Computed values

PBEsol gives HfSnO4 (hafnium tin oxide) (I41/amd) (remark: without LO-TO splitting) a highest phonon wavenumber at q = 0 (without LO–TO splitting) of 835 cm⁻¹.